Calculated properties

formula	space group	system	theory	remark	result
CoNi₂Au₃Sn₆	C2/m, monoclinic	palladium atom occupying a nickel lattice site (Pd_Ni), doped with 16.7% palladium	PBEsol	-	electronic DOS in a window of about ±0.4 eV centered on the Fermi energy 0.479 states/eV per atom
(001)-oriented Pb₈Te surface	I4/mmm, tetragonal	7.5 Å thick	LDA	doubtful	vacuum work function 4.1 eV
Co₃NiMn₄	Im3̄m, cubic	-	r2SCAN	-	electronic DOS in a window of about ±0.4 eV centered on the Fermi energy 0.657 states/eV per atom; spin polarisation near the Fermi level 64.07 %; max. atomic spin moment m_s 3.300 μ_B
(001)-oriented V₄AlSe₈ surface	F4̄3m, cubic	5.0 Å thick	r2SCAN	doubtful: the reference from which the result counts may be unsound	E_surf 0.2 J m⁻²
NbCrNi₁₄	P4/mmm, tetragonal	zinc atom occupying a nickel lattice site (Zn_Ni) (site 1 of 5), substituted fraction x = 1/28	r2SCAN	-	electronic DOS in a window of about ±0.4 eV centered on the Fermi energy 1.008 states/eV per atom; spin polarisation near the Fermi level -34.70 %; max. atomic spin moment m_s 2.420 μ_B
Rb2AsOF5	I4mm	neutral Rb vacancy, 36-atom cell, from the pure elements	vdW-DF2	doubtful: it includes the strain energy of another functional's geometry	E_f 5.9 eV
TaW₃Se₆Te₂	P3m1, trigonal	arsenic atom occupying a selenium lattice site (As_Se) (site 6 of 6), substituted fraction x = 1/18	r2SCAN+D3(BJ)	-	ΔE_sub 1.4 eV
Sn₃GeSi₂N₈	R3m, rhombohedral	neutral antisite silicon on the nitrogen sublattice (Si_N) (next to 1 Ge), 28-atom supercell	r2SCAN+rVV10	doubtful	net spin magnetisation per cell 0.250 μ_B; max. atomic spin moment m_s 0.033 μ_B